{"formula": "LuCo4B4", "sg": "P42/n", "xc": "r2SCAN meta-GGA", "shear modulus [GPa]": 120, "Young's modulus [GPa]": 307}
{"formula": "CaCN2", "sg": "I4/mcm, #140", "xc": "r2SCAN meta-GGA", "density [g/cm³]": 2.75, "cohesive energy [eV/atom]": 5.75, "experimental value": "CaCN2 (R-3m): density 2.3 g/cm³ (given as specific gravity)"}